With LAK + Landauer transport, we obtain for W at the [1-10]-tilt Σ3 (111) symmetric grain boundary in bcc Mo (substituting for Mo, 2.91 solute atoms per nm²) (remark: the same calculation in r2SCAN missed its lab check on pure metals' clean boundaries; the solute hardly binds there; the solute's site lies off the boundary plane; may not be converged) a specific resistance added to the clean boundary's of 0.014 fΩ m², a specific resistance of 0.821 fΩ m², a mean electron reflection probability of 48.8 % and a Landauer conductance per area of 0.5951 ×10¹⁵ S/m².
Calculations on Ti at the symmetric (11-23)[1-100] tilt GB in Ru (hcp) (substituting for Ru, 3.63 solute atoms per nm²) with PBEsol + Landauer transport (remark: the same calculation in r2SCAN missed its lab check on pure metals' clean boundaries; may not be converged) yield a specific resistance added to the clean boundary's of 0.003 fΩ m², a specific resistance of 0.650 fΩ m², a mean electron reflection probability of 52.9 % and a Landauer conductance per area of 0.8142 ×10¹⁵ S/m².
With PBEsol + Landauer transport, we obtain for Al at the Σ11 (113)[1-10] symmetric tilt grain boundary in fcc Cu (substituting for Cu, 1.18 solute atoms per nm²) (remark: the same calculation in r2SCAN missed its lab check on pure metals' clean boundaries; may not be converged) a specific resistance added to the clean boundary's of 0.0133 fΩ m², a specific resistance of 0.0784 fΩ m², a mean electron reflection probability of 8.18 % and a Landauer conductance per area of 1.043 ×10¹⁵ S/m².
Calculations on Si at the Σ11 (113)[1-10] symmetric tilt grain boundary in fcc Rh (substituting for Rh, 2.78 solute atoms per nm²) with r²SCAN + Landauer transport (remark: this method missed its lab check on pure metals' clean boundaries; may not be converged) yield a specific resistance added to the clean boundary's of 0.139 fΩ m², a specific resistance of 0.333 fΩ m², a mean electron reflection probability of 44.0 % and a Landauer conductance per area of 1.322 ×10¹⁵ S/m².